| formula | symmetry | case | theory | remark | result | measured |
|---|---|---|---|---|---|---|
| MoZrN2 | P-6m2 | - | PBEsol | without LO-TO splitting | highest Γ-point phonon frequency 553 cm-1 | - |
| NbCoCu | Imma | +1.2% strain applied along the [001] axis | r2SCAN | - | electronic DOS in a window of about ±0.2 eV centered on the Fermi energy 0.926 states/eV per atom; spin polarization near the Fermi level 2.78 %; largest on-site spin moment 1.693 μ_B; strain energy 0.852 meV per atom; σ_uniaxial (tensile > 0) 1.843 GPa | - |
| HgZnS2 | P3m1 | - | PBEsol | without LO-TO splitting | highest Γ-point phonon frequency 326 cm-1 | - |
| TaC | Fm-3m | same cell size and shape as ZrC | PET-MAD-S 1.6 (machine-learned potential) | without LO-TO splitting | highest Γ-point phonon frequency 379 cm-1 | - |
| AlInO3 | R3c | - | r2SCAN | doubtful: it includes the strain energy of another functional's geometry | formation energy per atom -2.6 eV per atom | - |
| cuprite (Cu2O) | - | +2.4% isotropic strain within the (111) plane | HSEsol | - | computed lowest direct band-gap energy E_dir 1.978 eV | unstrained Cu2O (Pn-3m): band gap 2.0 eV (0 K) |
| austenite (Fe) | - | - | PBE | not the ground state; doubtful | K0 182 GPa | bulk modulus 127 GPa (fcc, zero-pressure term of linear pressure fit, synchrotron X-ray diffraction) |
| SnSiO4 | Cc | - | PBE | - | minimum first-shell coordination distance d_min of Si 1.620 Å; largest Si–ligand distance in the first coordination shell 1.649 Å | - |